Calculations on the ligand transfer F* + SiHCl(CH3)2 → Cl* + SiHF(CH3)2, which hands Cl to a top Al atom (originally bonded to 2 O and 2 F) on fluorinated alpha-Al2O3(0001), 10.2 F/nm² (1.37 nm² cell) with r²SCAN+rVV10 (remark: the starting site has a lower form) yield a length of the new Cl-Al bond in the product of 2.06 Å.